amorphous InGaZnO4, O atom (neighbours Zn at 1.89 Å (which has 4 O), Zn at 1.94 Å (3 O), In at 2.05 Å (4 O), Zn at 2.33 Å (5 O); 3.89 Å from the defect) at an O vacancy holding one H (charge -1; as H on metal; the missing O was bonded to 1 In and 3 Zn; nearest metals In at 1.4 Å, Zn at 2.2 Å, Zn at 2.4 Å, Zn at 3.0 Å and In at 3.2 Å)
functional: LAK on r²SCAN geometries
remark: such values missed their lab check; a learned potential made the glass; metals trap two of the electrons, and in HSE06 such forms are almost never as stable as charge +1; includes a lasting rearrangement of the glass
electric quadrupole coupling constant C_Q of the O-17 nucleus: 3.81 MHz
EFG asymmetry parameter η: 0.77